With r2SCAN, we obtain for a Zn atom (bonded to 4 O; 2.47 Å from the defect) at interstitial H (charge -1; as a hydroxyl; nearest metals Zn at 2.4 Å, Zn at 2.5 Å, Zn at 2.8 Å, In at 2.9 Å and Ga at 2.9 Å) in non-crystalline In–Ga–Zn oxide with [In]:[Ga]:[Zn] = 1:3:2 (remark: not checked against measurements; a learned potential made the glass; metals trap two of the electrons, and in HSE06 such forms are almost never as stable as charge +1; without the cell's charged background, about 0.2 eV higher per unit of positive charge; with the core hole its sign may differ) an initial-state Zn 1s core-level shift (CLS) from the mean Zn binding energy in the defect-free film of -0.30 eV and an initial-state contribution to the Zn 1s binding energy shift, referenced to the same atom with no defect present of -0.55 eV.
Calculations on the reaction Hf(NEtMe)4 → Hf(NEtMe)3* + NEtMe* (with further changes of bonds; Hf(NEtMe)4 = tetrakis(ethylmethylamido)hafnium) on hydroxylated monoclinic ZrO2(-111) with 4.5 bridging OH nm⁻² (1.33 nm² slab cell, gas phase at 10 Pa) with transition-state theory on r2SCAN+rVV10 (remark: this method missed its lab check on sticking probabilities; a higher saddle may lie on the way; an upper limit; no saddle was found) yield a log10 of the fraction of impinging molecules that react at 250 °C of 0.0.
With r2SCAN+rVV10, we obtain for one Xe atom on free-standing monolayer h-BN with a six-atom hole (one ring) whose 6 rim atoms each carry one H (in its physisorption well) a distance d from the membrane midplane of 2.90 Å, an in-plane radial distance r from the defect center of 0.26 Å, a Bader charge q on the Xe atom of 0.01 e, a shortest distance between the guest Xe and the H atoms of the sheet of 3.46 Å, a shortest distance between the guest Xe and the B atoms of the sheet of 4.06 Å and a maximum atomic displacement in the sheet of 0.26 Å.
Calculations on an N atom (bonded to 2 H and C, and to Zn of the surface; donating 2 H bonds to O) of intact adsorbed aniline on hydroxylated wurtzite ZnO(0001), with 5.6 bridging OH per nm² (coverage 0.92 per nm²) with r2SCAN ΔSCF on r2SCAN+rVV10 geometries (remark: the slab has an unscreened polarization field; the slab's own field lowers the top's lines by roughly 0.2 eV against the substrate's; a bond of the surface opens) yield a BE(N 1s) relative to E_vac of the surface prior to adsorption (single-line experimental calibration) of 403.14 eV.
With r2SCAN-D4//ωB97X-D3(BJ), we obtain for the gas-phase dissociative ionization e⁻ + GeCl3(dmae) → GeCl2(dmae)⁺ + Cl + 2 e⁻ (dmae: 2-dimethylaminoethoxo) (remark: not checked against measurements) a thermodynamic threshold (T = 0 K) of 9.46 eV.
With HSE06, we obtain for a Cr dopant on a Si site (Cr_Si) in beta-Si3N4 (space group P63/m, hexagonal) (charge -2, spin 2, about Cs symmetry, nucleus: Si with 4 N at 1.66 to 1.75 Å, 3.01 Å from the atom with the most spin, mean of 2 alike) (remark: the isotropic part lacks core polarization) a weakest principal silicon-29 hyperfine coupling of -6.30 MHz, a ²⁹Si hyperfine parameter A_2 (principal values ordered by magnitude) of -6.59 MHz and a ²⁹Si HF tensor principal value A_ii (largest in magnitude) of -8.26 MHz.
With optB88-vdW//rev-vdW-DF2, we obtain for Al(CH3CH(CH2)CH3)2(EtCp) adsorbed on Al/Co-terminated CoAl(110) (remark: the same calculation in rev-vdW-DF2 missed its lab check on binding energies; the program warned about an electronic state) a G_ads (harmonic), 10 Pa, 200 °C of -1.37 eV, a G_ads (harmonic), 10 Pa, 300 °C of -1.03 eV and a G_ads (harmonic), 10 Pa, 400 °C of -0.69 eV.
Calculations on Cl substituting for Sc at the Σ3 (112)[1-10] symmetric tilt grain boundary in L12 Al3Sc (solute coverage of 0.61 nm⁻²) with LAK + Landauer transport (remark: the same calculation in r2SCAN missed its lab check on pure metals' clean boundaries; may not be converged) yield a solute-induced increase in specific grain boundary resistance of 0.070 fΩ m², a specific resistance of 1.85 fΩ m², a mean reflection coefficient for electrons of 50.9 % and a Landauer conductance per unit cross-sectional area of 0.2756 ×10¹⁵ S/m².